DFT results

Task: estimate the HSE06 result for trigonal ordered BeCd0.5Zn1.5Te3 (space group P3m1, #156) (remark: doubtful: it includes the strain energy of another functional's geometry).
Answer: formation energy -0.52 eV per atom

Task: estimate the PBEsol result for hexagonal AgAuNa6O2 (space group P-6m2, #187) (remark: without LO-TO splitting).
Answer: highest zone-center phonon frequency 488 cm⁻¹

Q: What does PBEsol+U give for rhombohedral ordered Mg0.5Zn0.5Se (space group R3m, #160) (biaxial ε∥ = -3.6%, (0001) plane)?
A: The volume is 22.7 Å³ per atom.

Q: What does r2SCAN+D3(BJ) give for hexagonal ordered In0.5Ga0.5S0.5Se0.5 (space group P6_3mc, #186) ([1-100]–[0001] shear strain: +2.25%) (remark: without LO-TO splitting)?
A: The highest zone-center phonon frequency is 312 cm⁻¹.

Q: What does PBEsol give for cubic AlFe2Mn (space group Fm-3m, #225) (remark: not the ground state)?
A: The volume is 11.0 Å³ per atom.

Q: What does HSE06 give for orthorhombic PtV (space group Cmmm, #65)?
A: The theoretical band gap is 0.00 eV.

Q: What does DD-RSH-CAM+SOC give for BaSnF6 (space group R-3m) (-2% uniaxial strain along [11-20])?
A: The theoretical smallest direct gap is 11.85 eV.

Q: What does r2SCAN give for HfZrTiN3 (space group P3m1)?
A: The lattice constant a is 3.160 Å, the lattice constant c is 7.690 Å, the density is 8.978 g/cm³ and the mean distance to the nearest neighbour is 2.205 Å.

Q: What does rev-vdW-DF2 give for orthorhombic Mo3Rh5 (space group Amm2, #38)?
A: The theoretical band gap is 0.00 eV.

Task: estimate the SevenNet-l3i5+D3(BJ) (machine-learned potential) result for trigonal BeS (beryllium sulfide) (space group P-3m1, #164).
Answer: volume 15.2 Å³ per atom

Task: estimate the PET-OMAD-S (machine-learned potential) result for In5Ga3P8 (space group R3m).
Answer: mean lattice thermal conductivity at 300 K 25.12 W/(m K), lattice thermal conductivity across the c axis at 300 K 27.68 W/(m K), lattice thermal conductivity along the c axis at 300 K 20.01 W/(m K) and mean lattice thermal conductivity at 300 K with a single isotope of each element 25.50 W/(m K)

Task: estimate the AM05 result for tetragonal AlPt2Zn (space group P4/mmm, #123).
Answer: density of states within about 0.4 eV of the Fermi level 0.235 states/eV per atom

Task: estimate the LDA result for tetragonal CoCuNi2 (space group P4/mmm, #123) (in the CoPt2Cu lattice).
Answer: net magnetic moment 0.74 μB per atom

Q: What does LDA give for tetragonal S (sulfur) (space group P4_2/mnm, #136)?
A: The density of states within about 0.2 eV of the Fermi level is 0.517 states/eV per atom and the mean Fermi velocity is 5.377 10⁵ m/s.

Q: What does PET-OMat-S (machine-learned potential) give for InS (space group F-43m) (remark: doubtful: it includes the strain energy of another functional's geometry)?
A: The energy relative to the R-3m structure is 260.8 meV/atom.

Task: estimate the PBEsol+SOC result for tetragonal Al6CuPt (space group P4/mmm, #123).
Answer: theoretical band gap 0.00 eV